crystal; space group; case; theory; remark; result
niobium dioxide (NbO2); #12; -; r2SCAN; -; electronic density of states near the Fermi level (within about 0.4 eV) 0.267 states/eV per atom
B2 MgAu; #221; -; PBEsol; -; "electronic density of states near the Fermi level (within about 0.4 eV) 0.278 states/eV per atom; modulus of rigidity (Hill average) 33.12 GPa; Hill-averaged Young's modulus 88.91 GPa; C11 112.2 GPa; C12 84.81 GPa; C44 58.92 GPa"
Ti4MoWNi2Si8; #8; -; PBEsol; -; "electronic density of states near the Fermi level (within about 0.4 eV) 0.445 states/eV per atom; ΔH_mix relative to Ti2MoNiSi4 (Pm) and Ti2WNiSi4 (Pm) -0.300 meV per atom"
Li5Al4; #12; Ge atom occupying an Al lattice site (Ge_{Al}) (next to 3 Al and 11 Li), 1 out of 32; r²SCAN+rVV10; -; electronic density of states near the Fermi level (within about 0.4 eV) 0.141 states/eV per atom
SrCa3Pb12; Im-3m; -; TPSS; doubtful; electronic density of states near the Fermi level (within about 0.4 eV) 0.507 states/eV per atom
tungsten mononitride (WN); #186; neutral O interstitial (O_{i}), 36 atoms per supercell; PBE; -; electronic density of states near the Fermi level (within about 0.4 eV) 0.549 states/eV per atom
TaMo2SnSe4S4; P3m1; -; PBE+D3(BJ); -; "electronic density of states near the Fermi level (within about 0.4 eV) 0.323 states/eV per atom; ΔH_mix relative to TaMo2SnS8 (P-6m2) and TaMo2SnSe8 (P-6m2) 3.336 meV per atom"
TiGeSi; #22; -; LDA; -; electronic density of states near the Fermi level (within about 0.4 eV) 0.372 states/eV per atom
TaNbCN; #160; neutral C antisite on the N site (C_{N}), 28 atoms per supercell; PBEsol; -; electronic density of states near the Fermi level (within about 0.4 eV) 0.327 states/eV per atom
TiTaAl2; #12; Pb atom occupying an Al lattice site (Pb_{Al}) (next to 4 Al, 5 Ta and 3 Ti), 1 out of 18; r2SCAN; -; electronic density of states near the Fermi level (within about 0.4 eV) 0.538 states/eV per atom
B2 ScAl; Pm-3m; In substituting for Al, 1 in 16; RPBE; -; electronic density of states near the Fermi level (within about 0.4 eV) 0.521 states/eV per atom
TiTa3Al2C2; #156; -; LDA; -; electronic density of states near the Fermi level (within about 0.4 eV) 0.336 states/eV per atom
HfZrC2; #166; neutral Zr antisite on the Hf site (Zr_{Hf}), 28 atoms per supercell; LDA; doubtful; electronic density of states near the Fermi level (within about 0.4 eV) 0.146 states/eV per atom
In3NAs2; #156; C atom occupying a N lattice site (C_{N}), 1 out of 4; r2SCAN; -; electronic density of states near the Fermi level (within about 0.4 eV) 0.142 states/eV per atom
Ga6N3AsP2; #157; -; vdW-DF-cx; -; electronic density of states near the Fermi level (within about 0.4 eV) 0.099 states/eV per atom
AgGaSn2O6; #146; -; PBE; -; electronic density of states near the Fermi level (within about 0.4 eV) 0.065 states/eV per atom